{"compound": "trigonal GaY3N4", "space_group": "P3m1, trigonal", "system": "neutral N vacancy (site 3 of 4), 32-atom supercell", "method": "HSEsol", "remark": "doubtful", "M_tot per cell [μB]": 0.500, "maximum atom-resolved spin moment [μB]": 0.049}